Computed values

Task: estimate the DFT-r2SCAN result for VYS3 [Pnma, no. 62].
Answer: E_VBM − E_VBM(opposite spin) 0.50 eV and opposite-spin conduction band edge above the CBM 0.84 eV

Q: What does DFT-r2SCAN give for Pt2Cu3Au [P4/mmm]?
A: The electronic density of states at the Fermi level N(EF) is 0.40 per eV per atom.